Calculated properties

## Mo2S3Te (space group C2/m), sheet, 2 layers
HSE06+D3 results
computed lowest direct bandgap: 1.889 eV